Calculated properties

We ran TASK on an N vacancy near the interface of Al2O3 on GaN(0001) (0.9 Å into the GaN from interface 2, the N face, (000-1), of GaN against Al2O3, at a site bonded to 1 Al + 3 Ga) (remark: one site in one model; shallow levels aren't counted) and found that its thermodynamically stable charge state for E_F at the GaN valence band maximum is 3 e and its stable charge state for the Fermi level at the GaN conduction band minimum is 0.00 e.

We ran HSE06 on H_i at the SiO2/GaN interface for both polarities of GaN (depth 2.2 Å in GaN from interface 2 (N-polar (000-1) GaN/SiO2), q = +1: bonded to 1 N, q = -1: bonded to 3 Ga) (remark: one site in one model; shallow levels aren't counted) and found that its thermodynamically stable charge state for E_F at the GaN valence band maximum is 1 e and its stable charge state for the Fermi level at the GaN conduction band minimum is -1 e.